First-principles data

PBEsol ΔSCF on r²SCAN+rVV10 geometries gives an Al atom (bonded to O and 2 C, and to O of the surface) of intact adsorbed AlMe2(OiPr) on clean (-111) face of HfO₂ in the monoclinic phase (surface coverage 0.76 nm⁻²) (remark: its lab check passed, but had no case like this; its calibration, in a metal, may not carry over) an Al 2p3/2 core-level binding energy (CLBE, from the surface's pre-adsorption vacuum level, aligned to one measured peak) of 78.17 eV.
HSE06 ΔSCF on r²SCAN+rVV10 geometries predicts that a surface Al atom (bonded to F and 3 N; 1.7 Å below the adsorbate-free surface's top heavy atom; one of 2 alike) beside intact adsorbed WF6 on F-covered AlN(0001) (3 F per 4 topmost Al) (surface coverage 1.00 nm⁻²) (remark: its lab check passed, but had no case like this; the slab has an unscreened polarization field; the slab's own field lowers the top's lines by roughly 0.55 eV against the substrate's; its calibration, in a metal, may not carry over; a bond of the surface opens) has an Al 2p3/2 core-level binding energy (CLBE, from the surface's pre-adsorption vacuum level, aligned to one measured peak) of 79.73 eV.
PBEsol ΔSCF on r²SCAN+rVV10 geometries predicts that a surface Al atom (bonded to 6 Al, and to Cl of the adsorbate; 0.4 Å above the adsorbate-free surface's top heavy atom) beside reacted Si2Cl6 (split into Cl5Si2 (on Al) and Cl (on Al)) on uncovered (111) face of aluminum (surface coverage 0.91 nm⁻²) (remark: its lab check passed, but had no case like this; other products may be lower) has a binding energy of the Al 2p3/2 photoemission line (zero at the Fermi level, calibrated using one measured line) of 73.04 eV and an Al 2p3/2 binding energy shift relative to the substrate peak of 0.40 eV.
HSE06 ΔSCF on r²SCAN+rVV10 geometries predicts that an Al atom (in C2H6Al; bonded to 2 C, and to 2 O of the surface) of reacted AlMe3 (split into C2H6Al (on Ga and O) and CH3 (on Ga)) on pristine β-Ga₂O₃(010) (surface coverage 0.73 nm⁻²) (remark: its lab check passed, but had no case like this; the surface is metastable, as it has a lower form; its calibration, in a metal, may not carry over; other products may be lower) has an Al 2p3/2 core-level binding energy (CLBE, from the surface's pre-adsorption vacuum level, aligned to one measured peak) of 80.08 eV.